α-cristobalite-type SiO₂(101) with 4.9 CH₃/nm² attached to surface silicon atoms, Ru atom (in O4Ru; bonded to 4 O) of reacted RuO4 (turned into CH3O4Ru (with CH3 from the slab, on Si)), surface coverage 0.61 nm⁻² by r²SCAN on r²SCAN+rVV10 geometries (remark: other products may be lower; less sure, as electrons probably drifted into a level that the hole pulls down) → final-state Bader charge of Ru, including the core-hole charge 1.51 e, Bader electrons gained by the adsorbate upon core-hole creation (overestimates the charge transfer) 0.43
adsorbate-free Pt(111), Ru atom (bonded to 4 O) of intact adsorbed RuO4, surface coverage 0.94 nm⁻² by r²SCAN on r²SCAN+rVV10 geometries → Bader effective charge of ruthenium in the ground state 1.92 e, final-state Bader charge of Ru, including the core-hole charge 1.43 e, Bader electrons gained by the adsorbate upon core-hole creation (overestimates the charge transfer) 1.14